{"formula": "MgLaNO", "sg": "P4/mmm", "xc": "LAK", "enthalpy of formation [eV/atom]": -1.91}
{"formula": "BaVO2H", "sg": "P4/mmm, No. 123", "xc": "hybrid DFT (HSE06)", "enthalpy of formation [eV/atom]": -2.20}
{"formula": "ordered Ni5Sn0.5Si0.5", "sg": "C2/m, No. 12", "xc": "PET-OMat-S (machine-learned potential)", "enthalpy of formation [eV/atom]": -0.16}
{"formula": "MoCo5", "sg": "P-62m, No. 189", "xc": "hybrid DFT (HSE06)", "remark": "doubtful", "enthalpy of formation [eV/atom]": 0.11}
{"formula": "Cd3HgSSe2Te", "sg": "Cm, No. 8", "xc": "DFT (PBEsol)", "enthalpy of formation [eV/atom]": -0.44}
{"formula": "Pd7Zn", "sg": "I4/mmm, No. 139", "xc": "PET-OMAD-S (machine-learned potential)", "enthalpy of formation [eV/atom]": -0.17}
{"formula": "Sn3SiS4Te4", "sg": "P1, No. 1", "xc": "DFT (LDA)", "enthalpy of formation [eV/atom]": -0.22}
{"formula": "Ag5Cu", "sg": "P4/mmm, No. 123", "xc": "PET-OMAD-S (machine-learned potential)", "enthalpy of formation [eV/atom]": 0.04}
{"formula": "La3AgO6", "sg": "P2/m, No. 10", "xc": "hybrid DFT (HSE06)", "remark": "doubtful: it includes the strain energy of another functional's geometry", "enthalpy of formation [eV/atom]": -2.66}
{"formula": "MnBeZn2O4", "sg": "I-42m, No. 121", "xc": "r2SCAN+rVV10", "enthalpy of formation [eV/atom]": -2.03}
{"formula": "LuInSe2", "sg": "R3m, No. 160", "xc": "DFT (PBEsol)", "enthalpy of formation [eV/atom]": -1.21}
{"formula": "In6NbSbTe4", "sg": "C2/m, No. 12", "xc": "DFT (r2SCAN)", "enthalpy of formation [eV/atom]": -0.05}
{"formula": "Fr2NaTl3Cl6", "sg": "Amm2, No. 38", "xc": "DFT (r2SCAN)", "enthalpy of formation [eV/atom]": -1.58}
{"formula": "TaTi3Sb2P2", "sg": "P3m1", "xc": "MS-B86bl", "enthalpy of formation [eV/atom]": -0.79}
{"formula": "V2Pd", "sg": "Fd-3m, No. 227", "xc": "WC", "remark": "doubtful: it includes the strain energy of another functional's geometry", "enthalpy of formation [eV/atom]": -0.09}
{"formula": "HfTiPtS6", "sg": "P3m1, No. 156", "xc": "r2SCAN+rVV10+SOC", "enthalpy of formation [eV/atom]": -1.32}